Computed values

Within DFT-HSE06, a Si dangling bond (backed by three Si, a centre of the Pb family) near the interface of SiO2 on Si(001) under 1.5% biaxial tension (0.9 Å on the silicon side of interface no. 1) (remark: one site in one model; shallow levels aren't counted) is found to have a charge state of lowest formation energy with E_F at the silicon valence band edge of 0.00 e and a stable charge state with the Fermi level at the conduction band minimum of Si of -1 e.
Within TASK, a Si dangling bond (backed by three Si, a centre of the Pb family) near the interface of HfO2 over a SiO2 interfacial layer on Si(110) (interface 4 (lower Si(110) face in contact with SiO2), 0.9 Å into the Si) (remark: one site in one model; shallow levels aren't counted) is found to have a charge state of lowest formation energy with E_F at the silicon valence band edge of 0.00 e and a stable charge state with the Fermi level at the conduction band minimum of Si of -1 e.